Simulation summary

Crystal	Space group	Functional	Surface energy [J/m²]
cubic K₃SbSe₃ (211) surface	P2₁3	r2SCAN+rVV10	0.38